DFT results

| formula | symmetry | system | functional | remark | γ_surf [J/m2] |
|---|---|---|---|---|---|
| Cs2LiTaO4 (101) surface | Pca2_1 | - | r2SCAN | perhaps lowered by a distortion | 0.25 |
| half-Heusler HfIrBi (331) surface | - | - | r²SCAN+rVV10 | - | 1.91 |
| PbCrO4 (103) surface | I4_1/a | NM calculation | r2SCAN | - | 0.37 |
| Th3As4 | P4/nmm | (001) surface | r2SCAN | - | 0.74 |
| PoTe (100) surface | P2 | - | r²SCAN+rVV10 | - | 0.27 |
| Cs2(NO3)Cl (111) surface | Pnma | - | r²SCAN+rVV10 | - | 0.24 |
| CsAgCdTe2 (101) surface | Pnma | - | r²SCAN+rVV10 | - | 0.40 |
| ordered Sn0.5Ge0.5S (120) surface | Pmn2_1 | - | r²SCAN+rVV10 | - | 0.44 |